Computed values

pyrochlore Ta2Ca2O7 | MVS | mh* (harmonic average over directions) 1.714 m_0